First-principles data

Calculations on the gas-phase reaction BiH2(nPr) → BiH3 + propene with PBE0-D3(BJ) (remark: not checked against measurements) yield a ΔrH(298 K) of 99.0 kJ/mol and a reaction entropy ΔSr (298 K, 1 bar) of 151 J/(mol K).
With r2SCAN-D4//ωB97X-D3(BJ), we obtain for the addition reaction MoO₂I₂ + H₂ → Mo(OH)₂I₂ in the gas phase (remark: not checked against measurements) a reaction enthalpy ΔHr (298 K) of 43.6 kJ/mol.
With PBE0-D3(BJ), we obtain for the gas-phase reaction iPr-dad → CH3CH(CH3)NCHCHNH + CH3CHCH2 (iPr-dad: 1,4-diisopropyl-1,4-diazabutadiene) (remark: not checked against measurements) a heat of reaction, ΔH, at 298 K of 104.2 kJ/mol and a reaction entropy ΔS at T = 298 K and p = 1 bar of 188 J/(mol K).
With optB88-vdW//PBE0-D3(BJ), we obtain for the gas-phase reaction NbCl4 → NbCl3 + Cl (remark: not checked against measurements) a heat of reaction, ΔH, at 298 K of 418.9 kJ/mol.
With PBE0-D3(BJ)//ωB97X-D3(BJ), we obtain for the gas-phase formation of Ta(OOH)F₄ and HF from TaF₅ and H₂O₂ by protonolysis (remark: the same calculation in ωB97M-V missed its lab check on transition metals' reaction enthalpies) a reaction enthalpy ΔHr (298 K) of 17.0 kJ/mol.
With PBE0-D3(BJ), we obtain for the gas-phase reaction Ru(acac)3 + HF → RuF(acac)2 + Hacac (acac: acetylacetonato) (remark: not checked against measurements) a ΔrH(298 K) of 114.1 kJ/mol and a reaction entropy ΔSr (298 K, 1 bar) of 73 J/(mol K).
With ωB97M-V//PBE0-D3(BJ), we obtain for the gas-phase reaction Ti(NEtMe)4 + HF → TiF(NEtMe)3 + HNEtMe (remark: not checked against measurements) a ΔrH(298 K) of -117.6 kJ/mol, a Gibbs free energy of reaction at 298 K and 1 bar of -126 kJ/mol, a Gibbs free energy of reaction at 500 K and 1 bar of -133 kJ/mol and a Gibbs free energy of reaction at 700 K and 1 bar of -140 kJ/mol.
Calculations on the gas-phase reaction cyclo[C(CH(CH3)2)CH2CH2CH(CH3)CH2CH] → cyclo[C(CH(CH3)2)CH2CH2CH(CH3)CHCH] + H with rev-vdW-DF2//PBE0-D3(BJ) (remark: not checked against measurements) yield a heat of reaction, ΔH, at 298 K of 337.9 kJ/mol.
Calculations on the gas-phase reaction SiCl3OC(CH3)(CHC(CH3)(O)) → CH3CCC(CH3)O + SiCl3OH with ωB97M-V//PBE0-D3(BJ) (remark: not checked against measurements) yield a heat of reaction, ΔH, at 298 K of 142.8 kJ/mol.
With ωB97M-V//ωB97X-D3(BJ), we obtain for the gas-phase formation of Ga(HCOO)(CH₃)₂ and CH₄ from Ga(CH₃)₃ and HCOOH by protonolysis a reaction enthalpy ΔHr (298 K) of -156.3 kJ/mol, a Gibbs free energy change for the reaction at 100 °C and 1 bar of -141.2 kJ/mol, a Gibbs free energy change for the reaction at 200 °C and 1 bar of -137.5 kJ/mol, a Gibbs free energy change for the reaction at 300 °C and 1 bar of -133.8 kJ/mol and a Gibbs free energy change for the reaction at 400 °C and 1 bar of -130.0 kJ/mol.
With PBE0-D3(BJ), we obtain for the gas-phase reaction Al(N(CH3)2)2(hfac) → Al(CH3NCH2)(hfac) + HN(CH3)2 (hfac: hexafluoroacetylacetonate) (remark: not checked against measurements) a heat of reaction, ΔH, at 298 K of 290.5 kJ/mol and a reaction entropy ΔS at T = 298 K and p = 1 bar of 171 J/(mol K).
With PBE0-D3(BJ), we obtain for the gas-phase reaction P(NEtMe)3 → P(NHMe)(NEtMe)2 + C2H4 (remark: not checked against measurements) a ΔrH(298 K) of 89.1 kJ/mol and a reaction entropy ΔSr (298 K, 1 bar) of 168 J/(mol K).
Calculations on the gas-phase reaction GeCl3(NHiPr) → GeCl3(NH2) + propene with ωB97M-V//PBE0-D3(BJ) (remark: not checked against measurements) yield a ΔrH(298 K) of 71.5 kJ/mol, a Gibbs free energy of reaction at 298 K and 1 bar of 17 kJ/mol, a Gibbs free energy of reaction at 500 K and 1 bar of -22 kJ/mol and a Gibbs free energy of reaction at 700 K and 1 bar of -60 kJ/mol.
Calculations on the gas-phase formation of GeH₃OCHO and H₂ from GeH₄ and HCOOH by protonolysis with PBE0-D3(BJ)//ωB97X-D3(BJ) yield a reaction enthalpy ΔHr (298 K) of -17.8 kJ/mol.
Calculations on the gas-phase reaction Rh(EtCp)(CO)2 → Rh(EtCp)(CO) + CO with optB88-vdW//PBE0-D3(BJ) (remark: not checked against measurements; a ground state's spin is unsure) yield a heat of reaction, ΔH, at 298 K of 233.8 kJ/mol.
Calculations on the gas-phase formation of Rh(NH₂NH)(PF₃)₂ and HCl from RhCl(PF₃)₂ and N₂H₄ by protonolysis with ωB97M-V//ωB97X-D3(BJ) (remark: this method missed its lab check on transition metals' reaction enthalpies) yield a reaction enthalpy ΔHr (298 K) of -4.7 kJ/mol, a Gibbs free energy change for the reaction at 100 °C and 1 bar of 4.4 kJ/mol, a Gibbs free energy change for the reaction at 200 °C and 1 bar of 6.7 kJ/mol, a Gibbs free energy change for the reaction at 300 °C and 1 bar of 8.7 kJ/mol and a Gibbs free energy change for the reaction at 400 °C and 1 bar of 10.6 kJ/mol.